Ca3Cu2In7 [R-3m, #166] was studied in r2SCAN, where its nearest neighbours (Cu–In) equals 2.68 Å, its nearest neighbours (In–In) equals 2.96 Å, its nearest neighbours (Ca–Cu) equals 3.49 Å and its nearest neighbours (Ca–In) equals 3.53 Å. Within r2SCAN, Ni4Ir2In2C [P4/mmm, #123] is found to have a computed band gap of 0.0 eV. Within r2SCAN+U, Zn2CrV3O8 [R-3, #148] is found to have an electron mass (in the ab plane) of 8.3 m_e and an electron mass (along c) of 7.2 m_e. K2PbHgF8 [P2/m, #10] was studied in r2SCAN, where its mean Bader charge (K) equals 0.91 e, its mean Bader charge (Pb) equals 2.49 e, its mean Bader charge (Hg) equals 1.29 e and its mean Bader charge (F) equals -0.70 e. Within r2SCAN+rVV10, BaSrCdAsP [Cmc2_1, #36] is found to have a hole mass (along a) of 0.23 m_e, a hole mass (along b) of 0.70 m_e and a hole mass (along c) of 1.4 m_e. LaOs2B2 [Fddd, #70] was studied in r2SCAN, where its reflectance (450 nm) equals 43 %, its reflectance (550 nm) equals 52 %, its reflectance (633 nm) equals 51 % and its reflectance (650 nm) equals 50 %. Mo2O2(PO4)(P2O7) [P-1, #2] was studied in r2SCAN+U, where its formation energy equals -2.2 eV/atom. Within r2SCAN+rVV10, PtAu2Bi4 [Cmmm, #65] is found to have a plasma frequency of 4.91 eV, a rms Fermi velocity of 7.64 ×10⁵ m/s, a resistivity times mean free path of 16.7 ×10⁻¹⁶ Ω m², a lowest plasma frequency of 3.96 eV, a highest plasma frequency of 5.59 eV and a resistivity times mean free path along best axis of 13.3 ×10⁻¹⁶ Ω m². Within r2SCAN+rVV10, InCrTe2 [R-3m, #166] is found to have a resistivity times mean free path along worst axis of 43.4 ×10⁻¹⁶ Ω m². Within r2SCAN+U, CaMnO2 [P2_1/m, #11] is found to have a computed least direct gap of 3.21 eV. Within r2SCAN, Nb5VMo6 [Immm, #71] is found to have a colour CIELAB (L*) of 80, a colour CIELAB (a*) of -1, a colour CIELAB (b*) of -1 and a colour CIELAB (C*) of 1. Within r2SCAN+rVV10, the Mössbauer signal from 121Sb nuclei in La4Cu3Sb8 [P-4m2, #115] is found to have a mean isomer shift against InSb of 0.00 mm/s. TiNi2Si2 [I4/mmm, #139] was studied in r2SCAN, where its magnetic moment equals 0.1 μB/atom. Within r2SCAN+rVV10, C4H3BF2LiNO4 [Pnma, #62] is found to have a bulk over shear modulus of 2.40, a longitudinal sound speed of 3.85 km/s, a transverse sound speed of 1.99 km/s, a mean sound speed of 2.23 km/s, a Debye temperature of 299 K and a minimum lattice thermal conductivity of 0.89 W/(m K). Within r2SCAN, Pt6Cu5 [P-1, #2] is found to have a plasma frequency of 3.67 eV, a rms Fermi velocity of 3.17 ×10⁵ m/s, a resistivity times mean free path of 13.2 ×10⁻¹⁶ Ω m², a lowest plasma frequency of 3.36 eV, a highest plasma frequency of 3.98 eV and a resistivity times mean free path along best axis of 12.4 ×10⁻¹⁶ Ω m². NiPt3 [Pmmm, #47] was studied in r2SCAN, where its mean interband ε2 from 800 to 2500 nm equals 51.